r²SCAN predicts that nickel orthoborate kotoite has a largest atomic moment of 1.66 μB, a magnetisation of 0.00 T and a lead of parallel spins over the best other order of -9 meV per magnetic atom.

r²SCAN predicts that Ca48MnGe7O64 (Fm-3m) (remark: the magnetic order is undecided) has a largest atomic moment of 2.63 μB and a magnetisation of 0.02 T.

r²SCAN gives Ag16Cd7Ge8TcTe8Se24 (Cm) a largest atomic moment of 3.24 μB, a magnetisation of 0.00 T and a lead of parallel spins over the best other order of -4 meV per magnetic atom.

r²SCAN gives La2ZnRhO6 (lanthanum zinc rhodium oxide) (P2_1/c) (remark: the magnetic order is undecided) a largest atomic moment of 0.52 μB, a magnetisation of 0.09 T and a lead of parallel spins over the best other order of 1 meV per magnetic atom.

r2SCAN+rVV10 gives Ce2CoCuGe4 (cerium cobalt copper germanide) (Amm2) a largest atomic moment of 0.92 μB, a magnetisation of 0.00 T, a size of the spin polarisation at Fermi level of 0.00 % and a lead of parallel spins over the best other order of -47 meV per magnetic atom.

r²SCAN gives Ba3Sc2Cr2As2O5 (I4/mmm) a largest atomic moment of 3.19 μB, a magnetisation of 0.00 T, a size of the spin polarisation at Fermi level of 0.00 % and a lead of parallel spins over the best other order of -82 meV per magnetic atom.

r²SCAN predicts that the Th-Sc-Fe compound ThSc2Fe9 (R-3m) has a largest atomic moment of 2.61 μB, a magnetisation of 1.21 T, a size of the spin polarisation at Fermi level of 43 % and a lead of parallel spins over the best other order of 76 meV per magnetic atom.

r²SCAN predicts that the Fe-Ni compound Fe2Ni3 (C2/m) has a largest atomic moment of 3.03 μB, a magnetisation of 1.68 T, a size of the spin polarisation at Fermi level of 59 % and a lead of parallel spins over the best other order of 88 meV per magnetic atom. When Fe0.4Ni0.6 (alloy, Fm-3m) is measured, the saturation moment per atom is 1.45 μB.